Relaxed structures from a DFT study of interstitial Ni inside the layer in free-standing monolayer 1T-PtSe2

They can include metastable forms and reference structures, such as a clean host or a free molecule. Learned potentials proposed many of the starting structures, and made any amorphous part.

A slab (NiPt25Se50, charge -1, net moment 3 μB), relaxed in rev-vdW-DF2:
76
Lattice="18.5935 0 0 -9.2967 16.1024 0 0 0 19" pbc="T T F"
Se 16.497 1.363 7.985
Se 9.431 13.607 7.989
Pt 9.064 15.969 8.113
Se 1.898 1.094 8.153
Se 9.277 1.071 8.243
Se 13.003 1.099 8.206
Se 11.118 4.295 8.237
Se 14.823 4.362 8.219
Se 5.566 7.5 8.243
Se 9.278 7.483 8.238
Se 13.001 7.507 8.25
Se 0.012 10.742 8.243
Se 3.742 10.744 8.216
Se 7.454 10.712 8.208
Se 11.189 10.658 8.222
Se 1.878 13.971 8.216
Se 5.65 13.996 8.193
Se 5.534 1.051 8.262
Se -0.023 4.325 8.257
Se 3.678 4.266 8.261
Se 7.396 4.27 8.26
Se -1.863 7.529 8.27
Se 1.857 7.517 8.252
Se -3.708 10.725 8.272
Se -5.562 13.919 8.261
Se -1.858 13.952 8.253
Pt 11.169 0.008 9.549
Pt 14.922 0.052 9.502
Pt 12.994 3.237 9.547
Pt 9.3 9.636 9.549
Pt 5.591 9.669 9.549
Pt 3.762 12.907 9.518
Pt 7.507 12.898 9.504
Pt 1.797 3.194 9.581
Pt 5.534 3.195 9.588
Pt 9.27 3.211 9.574
Pt 16.683 3.304 9.557
Pt 3.703 6.431 9.576
Pt 7.415 6.423 9.574
Pt 11.139 6.431 9.572
Pt -3.731 6.468 9.593
Pt -0.002 6.461 9.593
Pt -5.56 9.638 9.595
Pt -1.839 9.673 9.593
Pt 1.882 9.679 9.559
Pt -7.389 12.796 9.561
Pt -3.702 12.87 9.595
Pt 0.027 12.892 9.56
Pt -5.631 16.061 9.583
Pt -1.876 16.094 9.577
Ni 0.143 0.081 10.591
Se 5.62 11.846 10.844
Se 3.772 15.047 10.843
Se 3.651 2.109 10.894
Se 7.41 2.133 10.904
Se 11.151 2.145 10.881
Se 14.86 2.171 10.857
Se -1.868 5.43 10.942
Se 1.844 5.369 10.913
Se 5.552 5.351 10.903
Se 9.277 5.356 10.901
Se 13.002 5.37 10.898
Se -3.692 8.603 10.938
Se 0.031 8.616 10.909
Se 3.731 8.602 10.887
Se 7.433 8.584 10.881
Se 11.152 8.575 10.899
Se -5.528 11.769 10.945
Se -1.819 11.82 10.911
Se 1.908 11.836 10.866
Se 9.31 11.784 10.86
Se -3.723 15.015 10.915
Se 0.019 15.033 10.887
Se 7.428 15.025 10.893
Se -0.114 2.341 11.01
Se -7.323 14.833 11.015

A slab (NiPt25Se50, charge -2, net moment 2 μB), relaxed in rev-vdW-DF2:
76
Lattice="18.5935 0 0 -9.2967 16.1024 0 0 0 19" pbc="T T F"
Pt 8.787 15.811 7.831
Se 16.38 1.355 8.006
Se 9.364 13.512 8.01
Se 5.64 13.991 8.283
Se 9.273 1.085 8.421
Se 12.968 1.103 8.353
Se 0.011 4.305 8.444
Se 11.128 4.309 8.428
Se 14.853 4.357 8.406
Se 1.858 7.505 8.442
Se 5.576 7.488 8.421
Se 9.296 7.483 8.428
Se 0 10.735 8.419
Se 3.73 10.723 8.377
Se 7.439 10.68 8.354
Se 11.199 10.687 8.409
Se -5.563 13.959 8.447
Se -1.869 13.959 8.444
Se 1.855 13.971 8.377
Se 1.73 0.996 8.542
Se 5.537 1.063 8.469
Se 3.689 4.263 8.468
Se 7.406 4.276 8.459
Se -1.862 7.515 8.462
Se 13.017 7.517 8.46
Se -3.719 10.733 8.463
Pt 14.897 0.036 9.596
Pt 7.479 12.884 9.598
Pt 11.161 0.003 9.718
Pt -1.867 3.231 9.696
Pt 13.01 3.228 9.716
Pt 1.874 9.673 9.733
Pt 5.583 9.664 9.718
Pt 9.3 9.653 9.718
Pt -7.432 12.871 9.7
Pt 0.018 12.888 9.734
Pt 3.751 12.901 9.656
Pt 1.811 3.21 9.806
Pt 5.546 3.202 9.795
Pt 9.283 3.217 9.765
Pt 0.003 6.441 9.781
Pt 3.713 6.439 9.77
Pt 7.427 6.431 9.765
Pt 11.152 6.439 9.772
Pt -3.716 6.452 9.793
Pt -5.567 9.659 9.794
Pt -1.847 9.668 9.775
Pt -3.717 12.885 9.783
Pt -5.609 16.066 9.808
Pt -1.863 16.099 9.77
Ni 0.142 0.075 10.193
Se 7.453 15.038 10.949
Se 14.881 2.126 10.985
Se 1.897 11.83 11.035
Se 9.281 11.825 10.988
Se 5.611 11.864 10.983
Se 3.783 15.03 10.983
Se 3.669 2.119 11.107
Se 7.431 2.135 11.1
Se 11.168 2.138 11.054
Se -1.85 5.366 11.115
Se 1.858 5.401 11.124
Se 5.564 5.368 11.1
Se 9.288 5.363 11.096
Se 13.015 5.354 11.089
Se -3.692 8.603 11.134
Se 0.023 8.62 11.093
Se 3.725 8.618 11.073
Se 7.435 8.603 11.055
Se 11.144 8.594 11.09
Se -5.574 11.817 11.117
Se -1.819 11.812 11.094
Se -3.688 15.011 11.126
Se 0.03 15.02 11.074
Se -0.059 2.233 11.161
Se -7.386 14.934 11.169
